[r2SCAN+rVV10] BaCu3Se3 (No. 12): ρ = 6.33 g/cm³, energy relative to competing phases = 57 meV atom⁻¹, atomisation energy per atom = 4.01 eV per atom, density of states at the Fermi energy = 0.50 per eV per atom